Calculated properties

1. Cu on W sites at the (211) twin boundary in C11b WSi2, X_W substitutional at the GB, distance to GB plane 1.6 Å, one X atom per 0.85 nm²: DFT (r2SCAN) (remark: not checked against measurements) solute segregation energy, referenced to a substitutional site in bulk WSi2 (negative values favour segregation) -1.02 eV
2. S on O's site near the interface of amorphous Al2O3 on monolayer MoS2, site in the amorphous Al2O3 film, 1.0 Å off interface 1, CN = 3 (Al): TASK (remark: one site in one model; includes a wider rearrangement of the stack; not converged with the cell's size; the same calculation in HSE06 missed its lab check) effective U for charge state +1 -0.35 eV
3. otherwise H-terminated 4H-SiC(0001) with bilayer steps, reaction SiH3CH3(g) → SiH2CH3* + H* (dissociative adsorption; SiH2CH3 goes to the C atom and H to the Si atom) at an atom of a step's edge and a top atom bonded to it (bare C and bare Si), 2.62 nm² supercell: transition-state theory on RPBE//r2SCAN+rVV10 (remark: r2SCAN+rVV10 missed its lab check on barriers) decadic logarithm of the rate per available site in 1/s, from the gas phase over the barrier, at 1 Torr and 1100 °C 0.3, decadic logarithm of the rate per available site in 1/s, from the gas phase over the barrier, at 1 Torr and 1350 °C 0.6, decadic logarithm of the rate per available site in 1/s, from the gas phase over the barrier, at 1 Torr and 1600 °C 0.8
4. phosphorus-doped oxide (PSG) with 1 P per 8 Si (Si32P4O74 cell), reaction P-O + H2 → P-H + H-O of one molecule with one P-O bond, single representative site, bond length 1.57 Å, bond angle 153° at the leaving O, nearest neighbors 4 O for the attacked P and 1 P and 1 Si for the leaving O: PBE0-D3(BJ) on r2SCAN+rVV10 geometries (remark: the glass is a bond-switching model) calculated Γ-point band gap of the cell before the molecule is introduced 7.85 eV, calculated HOMO–LUMO gap of the reactant-complex cell at Γ 7.91 eV, calculated Γ-point band gap of the product supercell 7.96 eV
5. glassy InGaZnO4, O atom (bonded to 3 In and 1 Zn; 2.80 Å from the defect) at an O vacancy holding two H (charge 0; as two H on metals; the missing O was bonded to 2 In, 1 Ga and 1 Zn; nearest metals Ga at 2.1 Å, In at 2.2 Å, Zn at 2.3 Å, In at 2.5 Å and Zn at 3.2 Å): HSE06 on r2SCAN geometries (remark: such values missed their lab check; a learned potential made the glass) ¹⁷O QCC (C_Q) -1.32 MHz
6. beta-Ga2O3, carbon-carbon pair (C_O–C_O), charge -1, spin 1/2, on the O site with 3 Ga at a mean 1.87 Å and the O site with 3 Ga at a mean 1.87 Å, about C2h symmetry, nucleus: C with 1 C at 1.47 Å and 3 Ga at 1.99 Å, part of the defect and with the most spin, mean of 2 alike: hybrid DFT (HSE06) ¹³C Fermi contact term a 13.2 MHz, anisotropic ¹³C HFC A_aniso (A∥ = A_iso + 2A_aniso) 28.0 MHz, Voronoi atomic spin population ρ 0.283 electrons, l = 0 projected spin population in the atom's PAW sphere 0.007 electrons, spin-up minus spin-down p occupation in the atom's PAW sphere 0.147 electrons
7. a-TiO2 slab with 4.1 surface OH per nm², inhibitor layer of acetylacetone (enol) (bound by Hacac + OH* → C5H7O2* + H2O), 1.46 nm² slab cell, inhibitor loading 0.7 molecules/nm²: r2SCAN+rVV10 (remark: one patch of a glass that a learned potential made; sensitive to the site) mean oxygen-titanium bond length to the surface 1.99 Å, mean Bader charge summed over the atoms of a molecule's largest adsorbed fragment -0.54 e, Δμz of the cell relative to the uninhibited surface, with z along the outward normal and positive meaning positive end outward 0.57 e Å
8. gaseous SiFCl3⁺, doublet, cation of: trichlorofluorosilane: ωB97X-D3(BJ) least positive Hirshfeld spin population of any chlorine atom 0.00, highest chlorine atomic spin population (Hirshfeld) 0.50
9. a-In–Ga–Zn–O with cation ratio In:Ga:Zn = 1:2:1, O atom (bonded to 1 In, 2 Ga and 1 Zn; 2.41 Å from the defect) at interstitial H (charge -1; as H on metal; nearest metals Ga at 1.7 Å, In at 2.1 Å, In at 2.4 Å, Zn at 2.8 Å and In at 3.0 Å): DFT (r2SCAN) (remark: such values missed their lab check; a learned potential made the glass; usually not the lowest form at this charge; includes a lasting rearrangement of the glass) ¹⁷O QCC (C_Q) -2.94 MHz, asymmetry parameter η of the electric field gradient tensor 0.71
10. the gas-phase reaction PbH4 → PbH2 + H2: ωB97M(2)//PBE0-D3(BJ) (remark: not checked against measurements) ΔH_rxn at 298 K -14.2 kJ/mol
11. zinc-blende GeSi (F-43m), Li on Ge's site: r2SCAN with HSE06 band edges (remark: not converged with the cell's size; a charge may not be stable) ZPL energy for hole capture by the -2 charge state 0.85 eV, Franck–Condon relaxation energy on hole trapping by the -2 charge state 0.09 eV, mean energy of the phonons coupled to hole capture by a centre of charge -2 32 meV, lower bound on the HR factor for hole capture at charge -2 2.8, classical hole capture barrier from the configuration coordinate diagram (initial charge -2) 1.63 eV, emission FWHM at room temperature for hole capture in charge state -2 0.17 eV
12. transition state 3 in the aqueous-phase Si–O scission of the SiO2 model cluster SiF3-OSiH3 by NH3, 3 further explicit waters, etchant at 1 mol/L, associative path; at this point: 2 H transfers: ωB97M-V/SMD//B3LYP-D4 Wiberg bond order between the central Si and the leaving O 0.44, IAO-derived charge of the silicon center 1.93 e, leaving-oxygen IAO charge -0.91 e
13. freestanding HfO2 membrane with (201) faces and 7 cation layers, derived from the antipolar orthorhombic Pbca polymorph, indices in the a, b, c = 10.0, 5.2, 5.0 Å setting, adsorbate-free: r2SCAN+rVV10 (remark: not checked against measurements) average cation Bader charge in cation layer 1 from the surface (averaged over both surfaces) 2.58 e, average cation Bader charge in cation layer 2 from the surface (averaged over both surfaces) 2.65 e, average cation Bader charge in cation layer 3 from the surface (averaged over both surfaces) 2.66 e, average cation Bader charge in cation layer 4 from the surface (averaged over both surfaces) 2.66 e
14. GaAs, vacancy-nitrogen pair (V_Ga–N_As), charge -2, spin 1/2, about C1 symmetry, nucleus: As with 3 Ga at 2.43 to 2.47 Å, 3.52 Å from the atom with the most spin: PBEsol on HSE06 geometries ⁷⁵As nuclear quadrupole coupling constant 32.7 MHz, Voronoi atomic spin population ρ 0.172 electrons
15. one In atom on suspended single-layer 1H-MoS2 with a pair of neighbouring V_S in the upper face, initial adsorption site, atom arriving from below: r2SCAN+rVV10 (remark: this method missed its lab check) signed height from the midplane of the layer, positive above -3.75 Å
16. rutile GeO2 (P42/mnm), vacancy of Ge next to a vacancy of O, charge -1, spin 1/2, about Cs symmetry, nucleus: Ge with 6 O at 1.74 to 1.96 Å, 1.91 Å from the atom with the most spin: r2SCAN on HSE06 geometries (remark: the isotropic part lacks core polarization) isotropic hyperfine coupling A_iso of the ⁷³Ge nucleus 10.7 MHz, ⁷³Ge dipolar hyperfine constant T (A∥ = a_iso + 2T) 0.34 MHz
17. the gas-phase dissociative ionization e⁻ + TaCl3Br2 → TaCl3Br + Br⁺ + 2 e⁻: ωB97M-V//ωB97X-D3(BJ) (remark: not checked against measurements) thermochemical threshold at 0 K 14.43 eV
18. F-decorated Ge dangling-bond defect (two Ge-Ge back bonds, one Ge-O back bond) close to the Ge(001)-HfO2 interface, distance from interface 2 0.3 Å, within Ge, underside (001) face adjoining HfO2: hybrid DFT (HSE06) (remark: one site in one model; the site was built around H, so may be tight; a lower structure may be missing; not checked against measurements) energy gain on capture of a free F atom (positive if bound) without change of the charge state 0 4.34 eV, BE relative to gas-phase atomic F (EF − EV = 0 in Ge, positive = favorable binding) 4.34 eV, fluorine binding energy referenced to the free atom for a Fermi level in the middle of the germanium band gap (positive when bound) 4.04 eV, BE relative to gas-phase atomic F (EC − EF = 0 in Ge, positive = favorable binding) 3.70 eV
19. amorphous Si:H at 10 at.% H concentration (cell composition H12Si108), reaction Si-Si + NH3 → Si-NH2 + H-Si of one molecule with one Si-Si bond, at one 2.48 Å bond picked for a low transition state, with the attacked Si bonded to 1 H and 3 Si, and the leaving Si to 4 Si at angles of 101°, 118° and 126° to the bond: r2SCAN+rVV10 (remark: not checked against measurements; a learned potential made the glass; other bonds change too; some cells of the glass have a lower form) initial-state energy (molecule next to the bond) referenced to the free gas and the bare glass -1.16 eV
20. Al (Fm-3m), cleavage through a sheet of Y on Al sites in the (111) plane, 3.63 Y per nm² or 1 per 4 primitive cells of the plane, neutral cell, cut between atomic planes 2.30 Å apart, with Y in the crystal before cleaving: DFT (r2SCAN) Bader charge on Y 1.09 e, d_min(Y-Al) 2.82 Å, out-of-plane expansion at the sheet 0.30 Å
21. unimolecular decomposition of SiHFClI(g) to SiHFCl(g) and I(g): CCSD(T)//ωB97X-D3(BJ) (remark: not checked against measurements) bond dissociation energy (BDE) at 0 K 3.22 eV
22. BaTiO3(001) thin-film capacitor (polar tetragonal P4mm phase) with Co-terminated CoAl(001) electrodes at zero bias (short circuit), 16 cation planes thick, ending in TiO2 below and BaO above, CsCl-type CoAl strained to fit the film, abrupt single-domain model, polarized away from the top interface, planes counted from the interface that the polarization points away from: r2SCAN+rVV10 (remark: not checked against measurements) cation–anion polar displacement along the film normal in cation plane 7 0.09 Å, cation–anion polar displacement along the film normal in cation plane 8 0.11 Å, cation–anion polar displacement along the film normal in cation plane 9 0.09 Å, cation–anion polar displacement along the film normal in cation plane 10 0.11 Å, cation–anion polar displacement along the film normal in cation plane 11 0.09 Å, cation–anion polar displacement along the film normal in cation plane 12 0.11 Å
23. Cl on Se's site beside a vacancy of Se across the layer in free-standing monolayer 2H-WSe2: rev-vdW-DF2 (remark: not checked against measurements) binding energy for neutral defects (positive means attraction) 0.68 eV
24. bimolecular gas-phase addition step HI + WOCl4 → W(OH)Cl4I: r2SCAN-D4//ωB97X-D3(BJ) (remark: not checked against measurements) activation enthalpy at 298 K relative to the separated reactants on the singlet surface 78.5 kJ/mol
25. pristine Cu(100), ordered monolayer of the phosphonic acid C2H7O3P (R-PO(OH)2 → RPO3H* + ½ H2, R = ethyl), 4.51 × 10¹⁴ molecules/cm², 2 per cell: r2SCAN+rVV10 on rev-vdW-DF2 geometries (remark: this kind of calculation missed its lab check; such changes were mostly too negative) work function shift ΔΦ on coating -1.38 eV
26. the reaction Ru(cymene)* → Ru(cyclo[C(CH(CH3)2)CHCHC(CH2)CHCH])* + H* on Ru(0001), cymene: p-cymene: harmonic transition-state theory on r2SCAN+rVV10//rev-vdW-DF2 (remark: the same calculation in rev-vdW-DF2 missed its lab check on barriers) log10(kf/s⁻¹) at 200 °C 5.0, log10(kf/s⁻¹) at 300 °C 6.4, log10(kf/s⁻¹) at 400 °C 7.3, log10(k_rev/s⁻¹) at 300 °C, per site at unit coverages -0.2
27. the aqueous cleavage of the Si-N bond of Si(NH2)3-N(CH3)2 (a cluster model of SiCN) by H3PO4, 3 further explicit waters, etchant at 1 mol/L, associative path: B3LYP-D4/C-PCM (remark: this method missed its lab check; probably overstates the barrier, as another protonated group would leave first; ωB97M-V's Si-N barriers are far below those from measured etch rates) rise in G at 25 °C evaluated between the same two points as the ωB97M-V barrier 41.3 kJ/mol
28. C11b MoSi2(110) homojunction with an interfacial oxygen coverage of 28.2 atoms/nm², layers listed bottom to top, close-packed directions aligned: DFT (PBEsol) (remark: the same calculation in r2SCAN missed its lab check; an idealized interface; the parted faces rebuild; a lower structure may exist) work of separation along the weakest cleavage plane 0.99 J/m^2
29. bare AlN(10-10), band of the antisymmetric deformation of CH3 bonded to N (the higher in wavenumber of 2 such; 2 modes per cell) at the reacting site after the step SiMe3(NMe2) → SiMe3* + NMe2*, 0.9 nm² surface cell: rev-vdW-DF2 (remark: the product may have lower forms) intensity-weighted band centre (harmonic) 1447 cm-1
30. SiClOC(CH3)(CHC(CH3)(O)) adsorbed on Si-terminated MnP-type RhSi(011) (axes b < a < c): rev-vdW-DF2 Bader charge on the adsorbate (net) -0.92 e, work-function difference between the surface with and without the adsorbate, one adsorbate per 1.58 nm² -0.04 eV, top harmonic vibrational frequency of the adsorbed species 3066 cm-1
31. O vacancy close to the GaN(1-100)/SiO2 interface, site in the amorphous SiO2 film, 1.4 Å off interface 2, CN = 2 (Si): hybrid DFT (HSE06) (remark: one site in one model; a metastable level; this method missed its lab check; includes rebonding) ET,vert(0→+1) − EV(GaN) -0.02 eV, Franck-Condon relaxation energy in charge state +1 after the vertical transition from 0 1.19 eV, configuration-coordinate difference ΔQ between the +1 and 0 charge states 12.2 amu^½ Å
32. decomposition of chemisorbed or physisorbed CH3NC to surface-bound CH2NC and H on Al/Ir-terminated IrAl(110): RPBE//rev-vdW-DF2 (remark: not checked against measurements) reaction energy E_rxn, non-interacting separate adsorbates 0.72 eV